Calculated properties

## oxygen vacancy near the a-SiO2/a-InGaZnO4 interface (model 2), 5.4 Å into the amorphous SiO2 from interface 1, total charge +1, reaction: Si-H-Si → Si-Si + H on a nearby anion
HISS + transition-state theory with a kT/h prefactor results
remark: one path at one site in one model; not checked against measurements
log10 of the zero-point-energy-corrected forward reaction frequency in Hz (s⁻¹) at 125 °C: -15.9
log10 of the zero-point-energy-corrected forward reaction frequency in Hz (s⁻¹) at 400 °C: -3.9

## normal Ge–Ge bond close to the interface between a nitrided GeO2 film and a (001)-oriented Ge substrate, 1.1 Å into the Ge from interface 2, total charge +1, reaction: Ge-H-Ge → Ge-Ge + H on a nearby anion
HSE06 + transition-state theory with a kT/h prefactor results
remark: one path at one site in one model; not checked against measurements
log10 of the zero-point-energy-corrected forward reaction frequency in Hz (s⁻¹) at 125 °C: -8.9
log10 of the zero-point-energy-corrected forward reaction frequency in Hz (s⁻¹) at 400 °C: 0.2

## oxygen vacancy near the interface between amorphous Al2O3 and ZnO(11-20), 5.5 Å into the ZnO from interface 1, total charge +1, reaction: H in the O vacancy → the vacancy + H on a nearby anion
HISS + transition-state theory with a kT/h prefactor results
remark: one path at one site in one model; not checked against measurements
log10 of the zero-point-energy-corrected forward reaction frequency in Hz (s⁻¹) at 125 °C: -15.7
log10 of the zero-point-energy-corrected forward reaction frequency in Hz (s⁻¹) at 400 °C: -3.8

## O vacancy close to the interface between SiO2 and 4H-SiC(11-20), 0.0 Å into the amorphous SiO2 from interface 1, total charge 0, reaction: Si-Si + H2 → Si-H + H-Si
r2SCAN+rVV10 + transition-state theory with a kT/h prefactor results
remark: one path at one site in one model; may include a change elsewhere in the stack; the reactants have a lower arrangement; not checked against measurements
log10 of the zero-point-energy-corrected forward reaction frequency in Hz (s⁻¹) at 125 °C: -10.0
log10 of the zero-point-energy-corrected forward reaction frequency in Hz (s⁻¹) at 400 °C: -0.4

## Si dangling bond bonded to two O atoms and one Si atom near the interface between SiO2 and Si(001) in model 2, 0.9 Å into the amorphous SiO2 from interface 1, total charge 0, reaction: Si-H → H in one of that atom's back bonds
RPBE + transition-state theory with a kT/h prefactor results
remark: one path at one site in one model; the bonds that change differ from those named; the same calculation in HSE06 missed its lab check
log10 of the zero-point-energy-corrected forward reaction frequency in Hz (s⁻¹) at 125 °C: -16.5
log10 of the zero-point-energy-corrected forward reaction frequency in Hz (s⁻¹) at 400 °C: -4.3
base-10 logarithm of the reverse rate constant (s⁻¹) including zero-point energy at 125 °C: -1.0
base-10 logarithm of the reverse rate constant (s⁻¹) including zero-point energy at 400 °C: 4.9

## an O vacancy near the interface of amorphous Al2O3 on β-Ga2O3(-201), 1.1 Å into the amorphous Al2O3 from interface 1, total charge +1, reaction: H in the O vacancy → the vacancy + H on a nearby anion
r2SCAN + transition-state theory with a kT/h prefactor results
remark: one path at one site in one model; not checked against measurements
log10 of the zero-point-energy-corrected forward reaction frequency in Hz (s⁻¹) at 125 °C: -14.0
log10 of the zero-point-energy-corrected forward reaction frequency in Hz (s⁻¹) at 400 °C: -2.8

## Si dangling bond (backed by three N) near the interface of SiO2 on Si3N4, 2.0 Å into the amorphous Si3N4 from interface 1, total charge 0, reaction: Si-H → bare Si + H on a nearby anion
r2SCAN + transition-state theory with a kT/h prefactor results
remark: one path at one site in one model; not checked against measurements
log10 of the zero-point-energy-corrected forward reaction frequency in Hz (s⁻¹) at 125 °C: -28.1
log10 of the zero-point-energy-corrected forward reaction frequency in Hz (s⁻¹) at 400 °C: -11.1

## an N dangling bond (backed by two Si) near the interface of Si4O5N2 on Si(001), 3.7 Å into the amorphous Si4O5N2 from interface 2, total charge 0, reaction: N-H + H′2 → N-H′ + HH′
HSE06 + transition-state theory with a kT/h prefactor results
remark: one path at one site in one model; not checked against measurements
log10 of the zero-point-energy-corrected forward reaction frequency in Hz (s⁻¹) at 125 °C: -29.0
log10 of the zero-point-energy-corrected forward reaction frequency in Hz (s⁻¹) at 400 °C: -11.6
base-10 logarithm of the reverse rate constant (s⁻¹) including zero-point energy at 125 °C: -26.5
base-10 logarithm of the reverse rate constant (s⁻¹) including zero-point energy at 400 °C: -10.2